crystal	symmetry	system	method	remark	result
alpha-Al2O3	-	Tc_Al center, charge +3, spin 1/2, about C1 symmetry, nucleus: O with 1 Tc at 1.85 Å and 3 Al at 1.93 to 2.13 Å, 1.85 Å from the atom with the most spin	PBEsol on HSE06 geometries	-	¹⁷O Fermi contact term -1.66 MHz; ¹⁷O anisotropic HFCC A_aniso (A∥ = A_iso + 2A_aniso) -18.3 MHz; Voronoi spin population of the atom 0.110 electrons
HfO2	Pca2_1, orthorhombic	W_Hf center, charge -3, spin 1/2, about C1 symmetry, nucleus: O with 3 Hf at 2.03 to 2.15 Å, 3.11 Å from the atom with the most spin	r2SCAN on HSE06 geometries	the electron may be partly the host's own; in a test radical the isotropic part was over 25% off the all-electron value	¹⁷O Fermi contact term -16.0 MHz; ¹⁷O anisotropic HFCC A_aniso (A∥ = A_iso + 2A_aniso) -3.61 MHz
monoclinic ZrO2	-	(Cl_O + F_i) complex, charge -1, spin 1/2, on the O site with 3 Zr at a mean 2.09 Å, about C1 symmetry, nucleus: O with 4 Zr at 2.13 to 2.23 Å, 2.17 Å from the atom with the most spin	r2SCAN on HSE06 geometries	in a test radical the isotropic part was over 25% off the all-electron value	¹⁷O Fermi contact term -1.35 MHz; ¹⁷O anisotropic HFCC A_aniso (A∥ = A_iso + 2A_aniso) -2.74 MHz
MgO	-	(Al_Mg + B_Mg) complex, charge +1, spin 1/2, about Cs symmetry, nucleus: O with 6 Mg at 2.09 to 2.12 Å, 2.99 Å from the atom with the most spin	DD-PBE0 on HSE06 geometries	-	¹⁷O Fermi contact term -6.07 MHz; ¹⁷O anisotropic HFCC A_aniso (A∥ = A_iso + 2A_aniso) -0.35 MHz; ¹⁷O quadrupolar coupling constant CQ 0.46 MHz; Voronoi spin population of the atom 0.002 electrons